Crystal, Symmetry, Case, Method, Calculated energy band gap [eV]
HfSnSi2O8, Pmmm, in the SnGeSi2O8 lattice, DFT-PBEsol, 2.49